Calculated properties

At the BEEF-vdW on rev-vdW-DF2 geometries level, an ordered monolayer of the thiol C4H10S (R-SH → RS* + ½ H2, R = butyl) on clean Cu(100) (3.94 × 10¹⁴ molecules/cm², 1 per cell) (remark: not checked against measurements; without the metal adatoms that real thiolates bind) shows a reaction energy per molecule (from the uncoated surface and the gas, negative if favourable) of -1.29 eV.
According to rev-vdW-DF2, an ordered monolayer of the carboxylic acid C13H10O2 (R-COOH → RCOO* + H*, R = biphenyl-4-yl, H* on a surface anion) on pristine α-Al₂O₃(0001) (5.11 × 10¹⁴ molecules/cm², 2 per cell) (remark: not checked against measurements) has a reaction energy per molecule (from the uncoated surface and the gas, negative if favourable) of -2.81 eV and a reaction energy per area (from the uncoated surface and the gas, negative if favourable) of -14.4 eV/nm².